DFT results

Task: estimate the vdW-DF3-opt2 result for zinc substituting for magnesium in Mg2Ag5Cu intermetallic (Pbam, #55) (1 in 8) (remark: doubtful: it includes the strain energy of another functional's geometry).
Answer: energy of substitution 0.51 eV